First-principles data

r²SCAN+rVV10 and r²SCAN predicts that Cd4TeSe3 (R3m) has a frequency of the strongest IR mode of 162 1/cm, an intensity of the strongest IR band of 553 km/mol, a sum of IR intensities of 1214 km/mol and a max. polar LO freq. of 201 1/cm.

r2SCAN meta-GGA gives Ge(SeO₃)₂ (#205) a frequency of the strongest IR mode of 721 1/cm, an intensity of the strongest IR band of 2325 km/mol, a sum of IR intensities of 6148 km/mol and a max. polar LO freq. of 857 1/cm.

r²SCAN+rVV10 and r²SCAN predicts that Al₂SbAs (#115) has a frequency of the strongest IR mode of 335 1/cm, an intensity of the strongest IR band of 758 km/mol, a sum of IR intensities of 1170 km/mol and a max. polar LO freq. of 365 1/cm.

r²SCAN+U+rVV10 and HSE06 gives NiRe₂O₈ (#12) a frequency of the strongest IR mode of 952 1/cm, an intensity of the strongest IR band of 1576 km/mol, a sum of IR intensities of 4791 km/mol and a max. polar LO freq. of 1039 1/cm.

r2SCAN meta-GGA predicts that BaSc2F8 (C2) has a frequency of the strongest IR mode of 495 1/cm, an intensity of the strongest IR band of 870 km/mol, a sum of IR intensities of 4186 km/mol and a max. polar LO freq. of 633 1/cm.

r2SCAN meta-GGA predicts that SrLaInO4 (Pca21) has a frequency of the strongest IR mode of 310 1/cm, an intensity of the strongest IR band of 686 km/mol, a sum of IR intensities of 5349 km/mol and a max. polar LO freq. of 624 1/cm.

r2SCAN meta-GGA gives LiCdBO₃ (#2) a frequency of the strongest IR mode of 1202 1/cm, an intensity of the strongest IR band of 1291 km/mol, a sum of IR intensities of 3992 km/mol and a max. polar LO freq. of 1380 1/cm.

r²SCAN+rVV10 and r²SCAN predicts that SnOF₂ (#29) has a frequency of the strongest IR mode of 480 1/cm, an intensity of the strongest IR band of 356 km/mol, a sum of IR intensities of 1467 km/mol and a max. polar LO freq. of 709 1/cm.